Calculated properties

r2SCAN+D3(BJ)-ATM predicts that CdLiRbS2 (space group C2/m) has a harmonic average of the effective mass of holes over crystal directions of 0.895 m_e. r2SCAN+D3(BJ)-ATM gives Al2GaAsSb2 (space group I-4m2) a harmonic average of the effective mass of holes over crystal directions of 0.169 m_e. PBEsol predicts that ordered Cd0.1Hg0.1Zn0.8Se0.6Te0.4 (space group C2) has a harmonic average of the effective mass of holes over crystal directions of 0.162 m_e and a mixing energy relative to CdZn4Se3Te2 and HgZn4Se3Te2 in the Imm2 structure of -0.130 meV per atom. r2SCAN predicts that ordered Cd0.75Zn0.25S0.75Se0.25 (space group Pmm2) has a harmonic average of the effective mass of holes over crystal directions of 0.344 m_e. MS1 gives ordered ZnAl1.5Ga0.5Se2S2 (space group P222) a harmonic average of the effective mass of holes over crystal directions of 0.855 m_e and a mixing energy relative to ZnGa2Se2S2 and ZnAl2Se2S2 in the P-42m structure of -11.54 meV per atom. TM gives Pb3P2Se6 (space group P-3) a harmonic average of the effective mass of holes over crystal directions of 0.344 m_e. r2SCAN gives RuCs2F2Br4 (space group I4/mmm) a harmonic average of the effective mass of holes over crystal directions of 2.715 m_e and a largest single-site spin moment (m_max) of 1.635 μ_B. mBJ gives Nb2Pb3O8 (space group R-3m) a harmonic average of the effective mass of holes over crystal directions of 1.134 m_e. r2SCAN+rVV10 gives Cd3O2S (space group Cc) a harmonic average of the effective mass of holes over crystal directions of 0.211 m_e. MS0 predicts that Hg2MgSeTe2 (space group Cm) (remark: doubtful: the gap is so narrow that the bands may be inverted) has a harmonic average of the effective mass of holes over crystal directions of 0.075 m_e. PBEsol+U gives MnK2GeF6 (space group R-3) a harmonic average of the effective mass of holes over crystal directions of 0.751 m_e and a largest single-site spin moment (m_max) of 4.630 μ_B. SOGGA predicts that HgCd2PbSe4 (space group I-42m) has a harmonic average of the effective mass of holes over crystal directions of 0.915 m_e, an arithmetic mean of the Voigt and Reuss shear moduli of 4.92 GPa, a Young's modulus (Voigt–Reuss–Hill average) of 14.27 GPa, an elastic stiffness constant C11 of 55.21 GPa, an elastic stiffness constant C12 of 43.41 GPa and an elastic stiffness constant C13 of 43.85 GPa.